| Crystal | Space group | System | Theory | Remark | Result | lab value |
|---|---|---|---|---|---|---|
| Co4N12P6S | I-43m | (100) facet | DFT-r2SCAN | - | surface energy σ 2.1 J m⁻² | - |
| ZrAgAu | I4mm | - | DFT-r2SCAN | - | formation energy per atom -0.4 eV atom⁻¹ | - |
| lucabindiite (As4ClKO6) | - | - | DFT-HSE06 | - | calculated VBM–CBM gap 4.6 eV | - |
| FInO | Fddd | - | DFT-r2SCAN | - | rigidity modulus 64 GPa; elastic modulus (E) 170 GPa | - |
| Ga3InSb4 (ε = −2%) | - | - | golden rule with model ε(q) on k·p from HSE with spin-orbit coupling, exact exchange interpolated by composition | - | log10 of the direct hhe Auger coefficient -27.40 cm⁶/s | - |
| Sc3Si2 | P4/mbm | - | DFT-PBE | - | calculated VBM–CBM gap 0.0 eV | - |
| InSb at −0.4% strain | - | - | golden rule with model ε(q) on k·p from HSE with spin-orbit coupling, exact exchange interpolated by composition | - | log10 of the direct hhe Auger coefficient -26.22 cm⁶/s | - |
| K5N3O10 | Imm2 | - | DFT-r2SCAN | - | V/N 15 Å³ per atom | - |
| Cl2Ga | Pnna | - | DFT-r2SCAN | - | formation energy per atom -1.2 eV atom⁻¹ | formation enthalpy -1.216 eV/atom |
| H2O···Na adsorption complex with Na embedded in LiF(001) at +2% substrate strain | - | - | VASP (PBE-D3) | - | EB 0.401 eV | - |
| WSe2:Nb ([Nb] = 10^20.6 cm⁻³, growth temperature 1100 °C, anion share 0.65) | - | - | Our DFT code (r²SCAN) | in holes, at the solubility limit | base-10 logarithm of the doping limit per cm³ 21.08 | - |
| cubic CTi | - | - | DFT-PBE | - | mass density 4.89 g/cc; energy relative to competing phases -32 meV/atom; cohesive energy of the solid 7.40 eV atom⁻¹; density of states at the Fermi level 0.14 per eV per atom | density 4.93 g/cm³ (cubic, 293 K), cohesive energy 1370 kJ/mol (B1) |
| Al2O3: the α-Al2O3(0001) surface with 1 O and 3 H added, structure 231c74 | - | - | Our DFT code (PBEsol) | - | energy relative to the starting structure -2.88 eV | - |
| TON-framework SiO2 containing 12 –CH2– bridges | - | - | PBE perturbation theory for the electronic part and Born charges, with r²SCAN-D4 force constants | - | static dielectric constant 3.83 | - |
| CrB-type BTa | - | (130) facet | DFT-PBE | - | surface energy σ 3.5 J m⁻² | - |
| InO4Sb | P-421m | (110) facet, against: Si | band alignment (HSE06, as a correction to r²SCAN+rVV10) | - | ΔEc vs Si (HSE06) -2.01 eV; VBO relative to Si (HSE06, positive for a VBM below that of Si) 3.50 eV; min(CBO, VBO) vs. Si (HSE06) -2.01 eV | - |